DFT results

| Crystal | Symmetry | Case | experiment | Theory | Remark | Result |
|---|---|---|---|---|---|---|
| FeGa2 | P4/mmm | (100) surface | - | DFT-r2SCAN | - | work function 4.21 eV |
| Ba3PtZrSe2S4 | Cc | - | - | DFT-r2SCAN | - | shear modulus 24 GPa; Young's modulus 61 GPa |
| Mg3BeGa5 | Pnma | - | - | DFT-r2SCAN | - | energy of formation -0.07 eV per atom |
| K4Ge2Te | Fd-3m | - | - | r2SCAN+rVV10 | - | bulk modulus 12 GPa |
| Mo3TiN3 | Pm-3m, cubic | - | - | DFT-r2SCAN | - | energy of formation -0.80 eV per atom |
| strontium metatantalate | P4_2/mnm, tetragonal | - | SrTa2O6 (orthorhombic, Pnma): band gap = 4.4 eV | DFT-HSE06 | - | calculated band gap 3.93 eV |
| HgPd9Ba2(11-22) slab | P-6m2, hexagonal | - | - | r2SCAN+rVV10 | - | surface energy 1.35 J/m² |
| FeAsO3 | R-3, rhombohedral | - | - | r2SCAN+U | - | net moment 0.00 μB per atom |
| Cu2NiLa2(010) slab | Cmcm, orthorhombic | - | - | RPBE | - | adsorption energy of N by RPBE -0.84 eV |
| Zr2Pt7Au | Amm2 | - | - | DFT-PBEsol | - | volume 16.0 Å³ per atom |
| TaZr3N4(110) slab | Pm-3m, cubic | - | - | DFT-PBEsol | - | surface energy 2.23 J/m² |
| Co2FeP3 | Pnma, orthorhombic | - | - | DFT-r2SCAN | - | volume 11.2 Å³ per atom |
| CuLuSe2 | Pnma, orthorhombic | - | - | DD-RSH-CAM with spin-orbit coupling | - | calculated band gap 2.43 eV |
| Sn2Zr2SbTe(001) slab | P4/nmm, tetragonal | - | - | DFT-r2SCAN | - | surface energy 0.36 J/m² |
| Cu2NiGe | Pmmn | (021) surface, slab: large | - | the study of adsorption in BEEF-vdW (on RPBE's structures) | - | spread of the adsorption energy of H over BEEF-vdW's ensemble 0.09 eV; spread of the adsorption energy of S over BEEF-vdW's ensemble 0.16 eV; spread of the adsorption energy of H less that of S over BEEF-vdW's ensemble 0.11 eV |
| Nb2LiS4 | R-3m, rhombohedral | - | - | r2SCAN+rVV10 | - | energy of formation -1.40 eV per atom |
| GeMoO5 | P4/n, tetragonal | - | - | r2SCAN+U+rVV10 | - | bulk modulus 54 GPa |
| SnCd10Mg4Te16 | Cm, monoclinic | - | - | r2SCAN+rVV10 | - | energy of formation -0.59 eV per atom |
| NiFeGe | F-43m, cubic | - | - | DFT-r2SCAN | - | bulk modulus 146 GPa |
| BiSeCl | Pnma | - | - | DFT-r2SCAN | - | energy of formation -0.78 eV per atom |
| Hg2AgLu | Fm-3m, cubic | - | - | DFT-r2SCAN | - | energy of formation -0.31 eV per atom |
| lonsdaleite elemental silicon | - | temperature: 1200, phases: crystal | - | DFT-r2SCAN | - | volume of the crystal at 1200 K, by ab initio dynamics 20.40 Å³ per atom |
| Zn12Sn12BiAs6P17 | C2 | - | - | r2SCANh | - | calculated band gap 1.35 eV |
| ZnCdPBr(021) slab | Pna2_1, orthorhombic | - | - | r2SCAN+rVV10 | - | surface energy 0.49 J/m² |
| Zr8Hg4N7 | P-3m1, trigonal | - | - | DFT-r2SCAN | - | net moment 0.00 μB per atom |
| MgCu2Cs2I6(110) slab | P2_1/m, monoclinic | - | - | r2SCAN+rVV10 | - | surface energy 0.23 J/m² |
| VWO5 | P212121 | - | - | r2SCAN+U | - | volume 16.0 Å³ per atom |
| Os6Sc9Te2 | P4mm, tetragonal | - | - | DFT-r2SCAN | the magnetic order is undecided | largest atomic moment 0.19 μB; magnetisation 0.00 T; size of the spin polarisation at Fermi level 0.00 %; lead of parallel spins over the best other order -2 meV per magnetic atom |
| Ga2InLa3N6 | Cc, monoclinic | - | - | r2SCAN+rVV10 | - | energy of formation -0.99 eV per atom |
| Hf6BaKN9 | P312, trigonal | - | - | DFT-r2SCAN | - | net moment 0.00 μB per atom |
| GaCu7Ni4(0001) slab | P6_3, hexagonal | - | - | DFT-r2SCAN | on the NiCuGa side of (0001), next to Ni | barrier to splitting adsorbed H2 in r2SCAN 0.19 eV; transition-state energy for splitting H2 in r2SCAN -0.18 eV |
| ZnAg2SiO4 | Pc, monoclinic | - | - | DFT-HSE06 | - | energy of formation -1.52 eV per atom |